With DFT-PBEsol, we obtain for NbCr3C4 [Pm-3m, #221] (-3% biaxial strain in the (001) plane, other dimensions held) an E_strain of 36.19 meV/atom and a ⟨σ∥⟩ (tension positive) of -24.33 GPa. Calculations on Pt4SiGe3 [Pm] (+2% biaxial strain in the (100) plane) with MACE-MPA-0 (machine-learned potential) yield an E_strain of 6.538 meV/atom and a ⟨σ∥⟩ (tension positive) of 3.146 GPa. Calculations on GaAl5As6 [Pmm2, #25] (+1.2% biaxial strain in the (001) plane) with PET-OMAD-S (machine-learned potential) yield an E_strain of 1.976 meV/atom and a ⟨σ∥⟩ (tension positive) of 1.142 GPa. Calculations on Ga3In4As4Sb3 [R3m, #160] (+2% biaxial strain in the (0001) plane, other dimensions held) with MACE-MPA-0 (machine-learned potential) yield an E_strain of 8.311 meV/atom and a ⟨σ∥⟩ (tension positive) of 2.146 GPa.